DFT results

crystal & symmetry & functional & remark & total-energy difference E − E_R3m [meV atom⁻¹] \\
\hline
rock-salt SiC & Fm-3m & BLYP & doubtful: it includes the strain energy of another functional's geometry & 978.2 \\